Simulation summary

## 3C-SiC (space group F-43m), Mn on Si's site, charge +1, 2 unpaired electrons, no free-carrier scattering, 1e20 defects/cm³
r²SCAN + T-matrix and Boltzmann transport results
remark: this method missed its lab check on dopants that give free carriers; the defect's scattering is probably a little low; leaves out scattering by the defect's spin or reorientation
average rate of phonon scattering by defects at 2 THz from bond-stiffness changes alone: 0.064 ns⁻¹
average rate of phonon scattering by defects at 3 THz from bond-stiffness changes alone: 0.34 ns⁻¹
average rate of phonon scattering by defects at 4 THz from bond-stiffness changes alone: 1.1 ns⁻¹
average rate of phonon scattering by defects at 6 THz from bond-stiffness changes alone: 5.8 ns⁻¹
average rate of phonon scattering by defects at 8 THz from bond-stiffness changes alone: 34 ns⁻¹
average rate of phonon scattering by defects at 12 THz from bond-stiffness changes alone: 42 ns⁻¹

## monoclinic HfO$_2$, Ta$_\text{i}$ defect, charge 0, spin 1/2, about C1 symmetry, nucleus: Hf with 7 O at 2.07 to 2.30 Å and 1 Ta at 2.60 Å, 2.6 Å from the atom with the most spin
r²SCAN on HSE06 geometries results
remark: hardly checked against measurements for such a metal; the orbital term is left out, and may be large; the isotropic part lacks core polarization
isotropic hyperfine coupling constant of ¹⁷⁷Hf: -6.22 MHz
¹⁷⁷Hf dipolar HFC A$_{dip}$ (A∥ = A$_{iso}$ + 2A_dip): 3.28 MHz

## CuAu-I ordered InGaAs2 (space group P-4m2), Y on Ga's site, In and Ga in alternate (001) planes (the real alloy is mostly random), charge 0, atom: As with 1 Ga at 2.44 Å, 2 In at 2.61 Å and 1 Y at 2.75 Å, 2.7 Å from the defect
DFT (r2SCAN) results
net Bader charge on As in the ground state: -0.98 e
Bader charge difference Δq of As (defective minus pristine crystal): -0.29 e

## electron-attachment-induced fragmentation of vapor-phase CoBr(CO)$_2$ into Co(CO)$_2$⁻ and neutral Br
CCSD(T)//ωB97X-D3(BJ) results
remark: not checked against measurements; a ground state's spin is unsure
minimum energy thermochemically required for the reaction at 0 K: 2.50 eV